Calculations on the gas-phase reaction MnCp(CO)2(py) → MnCp(CO)(py) + CO (py: pyridine) with a collision-limit estimate on r2SCAN-D4//PBE0-D3(BJ) (remark: not checked against measurements; a ground state's spin is unsure) yield an upper-bound log10 k(p→∞) at 200 °C, with k in s⁻¹ of -2.1, an upper-bound log10 k(p→∞) at 300 °C, with k in s⁻¹ of 1.7 and an upper-bound log10 k(p→∞) at 400 °C, with k in s⁻¹ of 4.3.

With a collision-limit estimate on PBE0-D3(BJ), we obtain for the gas-phase reaction WOCl4(thf) → WOCl4 + THF (thf: tetrahydrofuran) (remark: not checked against measurements) an upper-bound log10 k(p→∞) at 200 °C, with k in s⁻¹ of 10.5, an upper-bound log10 k(p→∞) at 300 °C, with k in s⁻¹ of 12.0 and an upper-bound log10 k(p→∞) at 400 °C, with k in s⁻¹ of 12.9.

With a collision-limit estimate on PBE0-D3(BJ), we obtain for the gas-phase reaction Cu(OiPr) → Cu + OiPr (remark: not checked against measurements) an upper-bound log10 k(p→∞) at 200 °C, with k in s⁻¹ of -9.6, an upper-bound log10 k(p→∞) at 300 °C, with k in s⁻¹ of -5.0 and an upper-bound log10 k(p→∞) at 400 °C, with k in s⁻¹ of -1.8.

With a collision-limit estimate on CCSD(T)//PBE0-D3(BJ), we obtain for the gas-phase reaction MoF5(OEt) → MoF5 + OEt (remark: not checked against measurements) an upper-bound log10 k(p→∞) at 200 °C, with k in s⁻¹ of -10.2, an upper-bound log10 k(p→∞) at 300 °C, with k in s⁻¹ of -4.9 and an upper-bound log10 k(p→∞) at 400 °C, with k in s⁻¹ of -1.2.

With a collision-limit estimate on CCSD(T)//PBE0-D3(BJ), we obtain for the gas-phase reaction Ag(iPrCp) → Ag + iPrCp (remark: not checked against measurements) an upper-bound log10 k(p→∞) at 200 °C, with k in s⁻¹ of 0.3, an upper-bound log10 k(p→∞) at 300 °C, with k in s⁻¹ of 3.2 and an upper-bound log10 k(p→∞) at 400 °C, with k in s⁻¹ of 5.2.

With a collision-limit estimate on ωB97M-V//PBE0-D3(BJ), we obtain for the gas-phase reaction SnMe3(OH) → SnMe2(OH) + Me (remark: not checked against measurements) an upper-bound log10 k(p→∞) at 200 °C, with k in s⁻¹ of -13.6, an upper-bound log10 k(p→∞) at 300 °C, with k in s⁻¹ of -8.0 and an upper-bound log10 k(p→∞) at 400 °C, with k in s⁻¹ of -4.1.

With a collision-limit estimate on CCSD(T)//PBE0-D3(BJ), we obtain for the gas-phase reaction Sn(OiPr)2 → Sn(OiPr) + OiPr (remark: not checked against measurements) an upper-bound log10 k(p→∞) at 200 °C, with k in s⁻¹ of -19.8, an upper-bound log10 k(p→∞) at 300 °C, with k in s⁻¹ of -12.9 and an upper-bound log10 k(p→∞) at 400 °C, with k in s⁻¹ of -8.0.

Calculations on the gas-phase reaction Si(OMe)3(OiPr) → Si(OMe)3 + OiPr with a collision-limit estimate on PBE0-D3(BJ) (remark: not checked against measurements) yield an upper-bound log10 k(p→∞) at 200 °C, with k in s⁻¹ of -34.8, an upper-bound log10 k(p→∞) at 300 °C, with k in s⁻¹ of -25.2 and an upper-bound log10 k(p→∞) at 400 °C, with k in s⁻¹ of -18.5.

Calculations on the gas-phase reaction In(OSiMe3)3 → In(OSiMe3)2 + OSiMe3 with a collision-limit estimate on CCSD(T)//PBE0-D3(BJ) (remark: not checked against measurements) yield an upper-bound log10 k(p→∞) at 200 °C, with k in s⁻¹ of -21.1, an upper-bound log10 k(p→∞) at 300 °C, with k in s⁻¹ of -13.7 and an upper-bound log10 k(p→∞) at 400 °C, with k in s⁻¹ of -8.5.

Calculations on the gas-phase reaction ZrF4 → ZrF3 + F with a collision-limit estimate on r2SCAN-D4//PBE0-D3(BJ) (remark: not checked against measurements) yield an upper-bound log10 k(p→∞) at 200 °C, with k in s⁻¹ of -54.2, an upper-bound log10 k(p→∞) at 300 °C, with k in s⁻¹ of -41.7 and an upper-bound log10 k(p→∞) at 400 °C, with k in s⁻¹ of -32.9.

With a collision-limit estimate on ωB97M-V//PBE0-D3(BJ), we obtain for the gas-phase reaction Ba(EtCp)2 → Ba(EtCp) + EtCp (remark: not checked against measurements) an upper-bound log10 k(p→∞) at 200 °C, with k in s⁻¹ of -21.6, an upper-bound log10 k(p→∞) at 300 °C, with k in s⁻¹ of -14.2 and an upper-bound log10 k(p→∞) at 400 °C, with k in s⁻¹ of -9.0.

With a collision-limit estimate on ωB97M(2)//PBE0-D3(BJ), we obtain for the gas-phase reaction TeMe(NH2) → TeMe + NH2 (remark: not checked against measurements; spin-orbit coupling is treated only roughly) an upper-bound log10 k(p→∞) at 200 °C, with k in s⁻¹ of -7.1, an upper-bound log10 k(p→∞) at 300 °C, with k in s⁻¹ of -2.8 and an upper-bound log10 k(p→∞) at 400 °C, with k in s⁻¹ of 0.2.